Computed values

AlWO4 (P21/c)
functional: hybrid DFT (HSE06)
theoretical VBM–CBM gap: 0.7 eV

PuTcB2 (Pnma)
functional: DFT (r2SCAN)
Fermi-level density of states: 0.45 per eV per atom

NiRh3Sr2 (R-3m)
functional: DFT (r2SCAN)
Ni 3d electron count per atom (filled states): 8.9
E_F-referenced center of mass of the occupied Ni 3d partial DOS: -1.53 eV
Rh 4d electron count per atom (filled states): 8.6
E_F-referenced center of mass of the occupied Rh 4d partial DOS: -1.93 eV

GaMg (Pmma)
functional: DFT (r2SCAN)
real part of the dielectric function at 633 nm: -24
ε″(633 nm): 13

Cu4Si3Sr2Zn (P-4m2)
functional: DFT (r2SCAN)
Fermi-level density of states: 0.43 per eV per atom

Ga9O2S13Tl3 (P-6)
functional: DFT (r2SCAN)
electron density-of-states effective mass: 2.9 m_e
effective conduction band density of states (300 K): 1.2e+20 cm⁻³
ΔE to next CB: 0.32 eV
hole effective mass: 2.8 m_e
m*_DOS,h: 4.3 m_e
N_v at 300 K: 2.3e+20 cm⁻³

ordered Mg3In0.8Al0.2 (P4/mmm)
functional: DFT (r2SCAN)
EFG V_zz (Al): -0.01 ×10²¹ V/m²

RbHg2ScF8 (P-1)
functional: DFT (r2SCAN)
electron density-of-states effective mass: 0.73 m_e
effective conduction band density of states (300 K): 1.6e+19 cm⁻³
ΔE to next CB: 1.68 eV
hole effective mass: 2.9 m_e
m*_DOS,h: 8.1 m_e
N_v at 300 K: 5.7e+20 cm⁻³

O14Rb3V5 (P31m)
functional: hybrid DFT (HSE06)
theoretical VBM–CBM gap: 3.5 eV

CdSe4SiTl2 (I-42m)
functional: r2SCAN+SOC
spin-splitting energy ΔE (VB): 0.00 meV
conduction band spin-splitting energy: 0.00 meV
spin-splitting parameter α of the conduction band: 0.10 eV Å

ordered Ta0.5Nb1.5S3 (P6322)
functional: DFT (r2SCAN)
nearest-neighbour bond length d(Nb–S): 2.48 Å
nearest-neighbour bond length d(Ta–S): 2.48 Å

Hf2NZr (Cmmm)
functional: DFT (r2SCAN)
nearest-neighbour bond length d(Hf–N): 2.17 Å
nearest-neighbour bond length d(Zr–N): 2.43 Å

Nb3AsP6O24 (R3)
functional: r2SCAN shifted to the HSE06 gap
real part of the refractive index at 589 nm with the electric field perpendicular to c: 1.92
refractive index along the c axis at 589 nm: 1.90

MnC6O2N6H8 (C2/m)
functional: r2SCAN+rVV10
nearest-neighbour bond length d(O–H): 0.98 Å
nearest-neighbour bond length d(C–H): 1.09 Å
nearest-neighbour bond length d(C–N): 1.17 Å
nearest-neighbour bond length d(Mn–O): 2.16 Å

Y2PdGeSi (C2/m)
functional: DFT (r2SCAN)
elastic stiffness constant C46: 5.0 GPa

BrHOTl2 (P21/m)
functional: r2SCAN+rVV10
electron effective mass m*: 0.31 m_e

Mg2ZnMoO6 (R3)
functional: DFT (r2SCAN)
heat of formation: -2.4 eV per atom

BiMg2O6V (Pnma)
functional: DFT (r2SCAN)
theoretical direct band gap deformation potential ∂E_g,dir/∂ln V: 2.34 eV
inverse volume compressibility: 83.0 GPa

MnIr2Ga4 (R-3m)
functional: DFT (r2SCAN)
elastic stiffness constant C11: 262 GPa
elastic stiffness constant C12: 154 GPa
elastic stiffness constant C13: 94.4 GPa
elastic stiffness constant C33: 271 GPa
elastic stiffness constant C44: 47.6 GPa
elastic stiffness constant C14: -10.5 GPa

Ir4Mn (I4/m)
functional: DFT (r2SCAN)
Fermi-level DOS projected onto Mn 3d orbitals (per eV per Mn atom): 0.56
Fermi-level DOS projected onto Ir 5d orbitals (per eV per Ir atom): 0.75

Al10Cu2La (Fmmm)
functional: DFT (r2SCAN)
heat of formation: -0.2 eV per atom

IK (Fm-3m)
functional: r2SCAN+rVV10
theoretical minimum vertical gap between the valence and conduction bands: 4.58 eV
theoretical band gap including spin-orbit coupling: 4.26 eV
lab value: band gap = 6.2 eV (B1 (NaCl-type)), band gap = 6.17 eV

Zr2Nb3W (R-3m)
functional: DFT (r2SCAN)
imaginary dielectric function ε_2 (interband only) at 3 eV: 19
imaginary dielectric function ε_2 (interband only) at 5 eV: 11

Ag2Ga5Zn (C2/m)
functional: DFT (r2SCAN)
average Ag Bader charge: -0.24 e
average Zn Bader charge: 0.16 e
average Ga Bader charge: 0.07 e